DFT results

When the (221) surface plane of Cs$_4$Au in No. 65 is calculated with r2SCAN+rVV10, the surface energy per unit area is 0.14 J m-2. When zinc monosulfide (ZnS) in No. 180 is calculated with r2SCAN+rVV10, the formation energy from the elements is -0.80 eV/atom. Experiment gives ZnS (phase not stated) a formation enthalpy of -205.98 kJ/mol (298.15 K). When NaMg4(AsO4)3 in I-42d is calculated with HSE06, the computed electronic band gap is 5.66 eV. When Ba$_3$W$_2$O$_9$ in No. 166 is calculated with r²SCAN, the modulus of rigidity is 61 GPa and the E-modulus is 154 GPa.